First-principles data

Calculations on Cs2As4O7 in C2 with DFT (r2SCAN) yield an enthalpy of formation of -1.47 eV per atom.

Calculations on EuAc3O4S2 in P3m1 with DFT (r2SCAN) yield an enthalpy of formation of -3.24 eV per atom.

With DFT (PBE), we obtain for rhombohedral Zr2VW3 in R-3m, #166 an enthalpy of formation of -0.13 eV per atom.

Calculations on cubic Ba2CoNbO6 in Fm-3m, #225 with DFT (PBEsol) yield an enthalpy of formation of -2.52 eV per atom.

With r2SCANh, we obtain for monoclinic NaSbSe2 in Pc, #7 an enthalpy of formation of -0.76 eV per atom.

With DFT (r2SCAN), we obtain for ZrMo2O8 in P-3m1 an enthalpy of formation of -2.53 eV per atom.

Calculations on hexagonal HfNi3B2 in P6222, #180 with DFT (r2SCAN) yield an enthalpy of formation of -0.52 eV per atom.

Calculations on cubic RaBiO3 in Fm-3m, #225 with DFT (r2SCAN) yield an enthalpy of formation of -1.94 eV per atom.

Calculations on CoAlSi in P4/nmm with DFT (r2SCAN) yield an enthalpy of formation of -0.31 eV per atom.

With DFT (r2SCAN), we obtain for Sr2CoFeO6 in P4/mmm an enthalpy of formation of -2.12 eV per atom.

Calculations on La2Ni2I in C2/m with DFT (r2SCAN) yield an enthalpy of formation of -0.70 eV per atom.

With r2SCAN+rVV10, we obtain for orthorhombic BeB2O4 in Ibam, #72 an enthalpy of formation of -2.67 eV per atom.

Calculations on tetragonal barium azide in I422, #97 with DFT (r2SCAN) yield an enthalpy of formation of -0.22 eV per atom. Experimentally, Ba(N3)2 (P21/m) has a formation enthalpy of -22.2 kJ/mol, or -0.0329 eV/atom (298 K).

With DFT (PBE), we obtain for monoclinic CsSbO2 in C2/c, #15 an enthalpy of formation of -1.48 eV per atom.

With DFT (PBE), we obtain for cubic Sc3AuO in Pm-3m, #221 an enthalpy of formation of -1.61 eV per atom.

With DFT (r2SCAN), we obtain for cubic K2CaZnF6 in Fm-3m, #225 an enthalpy of formation of -3.27 eV per atom.

With DFT (r2SCAN), we obtain for fcc nickel hydride an enthalpy of formation of -0.01 eV per atom. Experiment gives NiH (Fm-3m) a formation enthalpy of -4.4 kJ/mol.

With DFT (r2SCAN), we obtain for tetragonal Ta4C2N in I4/mmm, #139 an enthalpy of formation of -0.76 eV per atom.

Calculations on orthorhombic La3BN4 in Pnma, #62 with r2SCANh yield an enthalpy of formation of -1.57 eV per atom.

With DFT (PBE), we obtain for tetragonal BaPtAl4Si2 in P4/mmm, #123 an enthalpy of formation of -0.57 eV per atom.

Calculations on tetragonal Na4O(OH)2 in I4/mmm, #139 with r2SCAN+rVV10 yield an enthalpy of formation of -1.39 eV per atom.

Calculations on triclinic MgH4TeO6 in P1, #1 with r2SCAN+rVV10 yield an enthalpy of formation of -1.44 eV per atom.

Calculations on cubic Mn2Co3NiGe2 in Pn-3m, #224 with DFT (r2SCAN) yield an enthalpy of formation of -0.29 eV per atom.

Calculations on monoclinic Tl3WO3F3 in Pc, #7 with r2SCAN+rVV10 yield an enthalpy of formation of -2.10 eV per atom.